DFT results

[r2SCAN+rVV10] GaAgTe2(110) surface in I-42d, tetragonal: γ_surf = 0.4 J/m2
[r2SCAN meta-GGA] Ni5Pd in Cmmm, (151) surface: γ_surf = 2.1 J/m2
[r2SCAN+U] Ga2Fe2Sr5BaO12(111) surface in Amm2, orthorhombic: γ_surf = 0.8 J/m2
[r2SCAN meta-GGA] ZnCd8Ag15Ge7BSe32(10-1) surface in P1, triclinic: γ_surf = 0.3 J/m2